Computed values

| compound | space group | functional | remark | E_f [eV atom⁻¹] |
|---|---|---|---|---|
| CaMgSe2 | P4/mmm, no. 123 | r²SCAN | - | -1.82 |
| NaLi2Sb | Fm-3m, no. 225 | r²SCAN | - | -0.71 |
| HfTiSi | P4/nmm, no. 129 | N12 | - | -0.95 |
| LuSc2AlO6 | R3 | GGA-PBEsol | - | -3.41 |
| ScHfO | P4/nmm | HSE | - | -1.94 |
| NaCaIrH6 | F-43m, no. 216 | N12 | - | -0.41 |
| LaYGeSe | R3m, no. 160 | HSE | doubtful: it includes the strain energy of another functional's geometry | -1.61 |
| ordered Mg0.5Zn0.5Lu | Fm-3m, no. 225 | GGA-PBEsol | - | -0.13 |